{"compound": "CrRb2Se3", "space_group": "Cmcm", "method": "r2SCAN+rVV10", "N_3d(E_F) of Cr in states/(eV·Cr atom)": 0.84, "N_4p(E_F) of Se in states/(eV·Se atom)": 0.44}
{"compound": "GaSr", "space_group": "Pnma", "method": "r2SCAN meta-GGA", "N_4d(E_F) of Sr in states/(eV·Sr atom)": 0.60, "N_4s(E_F) of Ga in states/(eV·Ga atom)": 0.018, "N_4p(E_F) of Ga in states/(eV·Ga atom)": 0.76}
{"compound": "InMgCuF6", "space_group": "P4_2nm", "method": "r2SCAN meta-GGA", "N_3d(E_F) of Cu in states/(eV·Cu atom)": 0.84, "N_5s(E_F) of In in states/(eV·In atom)": 0.009, "N_5p(E_F) of In in states/(eV·In atom)": 0.002, "N_2p(E_F) of F in states/(eV·F atom)": 0.009}
{"compound": "Zn3LaSi2", "space_group": "C2/m", "method": "r2SCAN meta-GGA", "N_5d(E_F) of La in states/(eV·La atom)": 0.57, "N_4f(E_F) of La in states/(eV·La atom)": 0.16, "N_3d(E_F) of Zn in states/(eV·Zn atom)": 0.009, "N_3p(E_F) of Si in states/(eV·Si atom)": 0.17}